Task: estimate the r²SCAN result for Mn2WCrO8 in No. 38 (1/1 superlattice).
Answer: magnetic moment 0.8 μB/atom

Task: estimate the r²SCAN-L result for FrCdAs in P-6m2.
Answer: volume 36 Å³/atom